DFT results

Formula, Space group, Method, Result, experiment
CaF2, Fm-3m, HSE03, computed VBM–CBM gap 9.07 eV, band gap = 12.0 eV (fluorite)
Cu1 Ni3 O1, Pm-3m, PET-OMat-S (machine-learned potential), longitudinal wave velocity of the polycrystalline aggregate 4.237 km s⁻¹; aggregate shear-wave velocity VS 2.269 km s⁻¹; Debye temperature from elastic constants 333.4 K, -